DFT results

- fluorine at a Σ7 (321)[-111] symmetrical tilt grain boundary in face-centered cubic rhodium, on Rh sites, solute coverage 1.23 atoms/nm²: r2SCAN nearest-neighbour F–Rh spacing (minimum) 2.27 Å, Bader charge of the F solute -0.69 e, additional expansion perpendicular to the boundary plane vs. the clean boundary -0.01 Å